DFT results

formula & space group & case & method & remark & result \\
\hline
vitreous GeS2 & - & reaction S-S + HBr → S-Br + H-S of one molecule with one S-S bond, at one 2.06 Å bond picked for a low transition state, with the attacked S bonded to 1 S and 1 Ge, and the leaving S to 2 S at an angle of 107° to the bond & r2SCAN+rVV10 & barely checked against measurements; a learned potential made the glass; probably about 0.2 eV too low, to judge by coupled cluster on molecules; the highest of 3 saddles; a higher saddle may lie on the way & transition state energy E_TS (referenced to the free gas and pristine glass) 0.86 eV; barrier to reaction from the molecule's energetically most favourable state beside the bond 1.20 eV \\
monoclinic HfO2 & P21/c & C on O's site next to Sc on Hf's site, in its lowest form at each charge & r²SCAN & the spin is unsure; not checked against measurements & relaxation volume in charge state +1 with the Fermi level at the valence band maximum 0.2 Å^3; relaxation volume (charge state +1, electron reservoir at the CBM) 1.1 Å^3 \\